First-principles data

Task: estimate the ωB97M-V/SMD//B3LYP-D4 result for the intermediate in the aqueous cleavage of the Si-B bond of SiH2(OH)-BH3⁻ (a cluster model of boron-doped silicon) by HF with H3O⁺ (3 further explicit waters, etchant at 1 mol/L, its parts already together, direct path with no adduct; at this point: with the bond whole).
Answer: WBI(Si–B_leaving) 0.36, IAO charge on the central Si atom 1.24 e and IAO atomic charge on the departing B atom -0.36 e